First-principles data

Cu2AlBS4 [I-4, tetragonal]
functional: PBEsol
lowest Γ-point phonon frequency excluding acoustic modes (imaginary reported as negative): 89.81 cm-1
lattice thermal conductivity at room temperature, averaged over x, y and z: 7.624 W/mK
lattice thermal conductivity κ⊥ (normal to c) at room temperature: 7.283 W/mK
c-axis κ_lat at room temperature: 8.306 W/mK
κl,avg (300 K, no isotope scattering): 7.680 W/mK

NbAuAl [I4mm, tetragonal]
functional: PBEsol
cell volume per atom: 16.3 Å³ per atom

BaRhAl2 [R-3m, rhombohedral]
functional: MS2
remark: doubtful: it includes the strain energy of another functional's geometry
formation energy: -0.50 eV/atom

Sc3Cu2Zn [P4/mmm, tetragonal], uniaxially strained by +0.5% along [110]
functional: MACE-MPA-0 (machine-learned potential)
cell volume per atom: 17.8 Å³ per atom

ordered Sc0.4In0.4Al0.2N [R-3m, rhombohedral], under an applied pressure of 3 GPa
functional: PBEsol
cell volume per atom: 11.0 Å³ per atom

Y4Te3SeS3 [C2, monoclinic]
functional: r2SCAN
remark: doubtful: the cell and its end members may not have kept one structure
energy of mixing ΔE_mix (reference states: Y4Te3S4 and Y4Te3Se4, both in space group C2/m): 3.497 meV per atom

Nb2Mn3Si [R-3m]
functional: WC
magnetization M: 0.44 μ_B/atom

Cd2CuZnO4 [P-42m, tetragonal]
functional: WC
remark: doubtful: the run may have ended in a false, metastable or unconverged electronic or spin state
D(E) averaged from about 0.4 eV below to about 0.4 eV above EF: 0.451 states/eV per atom
largest local spin magnetic moment μ_spin: 0.000 μ_B

Hf3CN2 [Immm, orthorhombic]
functional: r2SCAN
remark: without LO-TO splitting
highest optical phonon frequency at Γ: 618 cm-1

ordered AlP0.5As0.5 [I-42d, tetragonal]
functional: GFN1-xTB (tight binding)
isotropic shear modulus μ (Hill approximation): 33.84 GPa
VRH Young's modulus: 87.19 GPa
second-order elastic constant C11: 98.12 GPa
second-order elastic constant C12: 53.57 GPa
second-order elastic constant C13: 54.50 GPa
second-order elastic constant C33: 96.75 GPa

BaMg2N2 [P-3m1], at 3 GPa
functional: PET-OMat-S+D3(BJ) (machine-learned potential)
lattice thermal conductivity at room temperature, averaged over x, y and z: 6.915 W/mK
lattice thermal conductivity κ⊥ (normal to c) at room temperature: 8.200 W/mK
c-axis κ_lat at room temperature: 4.345 W/mK
κl,avg (300 K, no isotope scattering): 7.022 W/mK

RbKPtH2 [R3m, rhombohedral]
functional: PBEsol
incompressibility: 15 GPa

Au2SnSb [R-3m, rhombohedral], (11-20) plane strained biaxially by +1.5%, remaining dimensions unchanged
functional: HSE12s
D(E) averaged from about 0.2 eV below to about 0.2 eV above EF: 0.401 states/eV per atom
mean magnitude of the group velocity on the Fermi surface: 10.84 10⁵ m/s
strain-induced change in total energy: 5.400 meV per atom
mean in-plane normal stress in the tension-positive convention: 2.347 GPa

HfCu2Si2 [I4/mmm, tetragonal]
functional: r2SCAN
formation energy: -0.40 eV/atom

Na2ScSbTe4 [P2/m]
functional: revTPSS
calculated lowest direct bandgap: 1.222 eV

BaLuTe2 [P4/mmm, tetragonal]
functional: MACE-MPA-0 (machine-learned potential)
remark: without LO-TO splitting
highest optical phonon frequency at Γ: 157 cm-1

Zr2Au3In2 [R-3m]
functional: SevenNet-l3i5 (machine-learned potential)
remark: doubtful: it relaxed to a cell whose proportions differ from the given one's by over 8%
formation energy: -0.38 eV/atom

Rb2HOCl [P2_1/m, monoclinic]
functional: r2SCAN
avg. distance from Cl to its 11 NNs: 3.400 Å

PbSi3CGe3 [Pmm2], +3.6% biaxial strain in the (100) plane, other dimensions held
functional: GFN1-xTB (tight binding)
remark: without LO-TO splitting
highest optical phonon frequency at Γ: 684 cm-1

V2AuC [R-3m]
functional: r2SCAN+SOC
formation energy: -0.48 eV/atom

PtTeO3 [P21/m]
functional: mBJ
calculated band gap: 1.47 eV

Ag2BiAsO6 [C2, monoclinic], uniaxially strained by +2.4% along [100]
functional: optPBE-vdW
strain-induced change in total energy: 2.926 meV per atom
σ_uniaxial (tensile > 0): 2.833 GPa

Al5P2As2Sb [R3m]
functional: r2SCAN+SOC
cell volume per atom: 23.1 Å³ per atom

K2ZnSe2 [Ibam, orthorhombic]
functional: HSE06
cell volume per atom: 29.9 Å³ per atom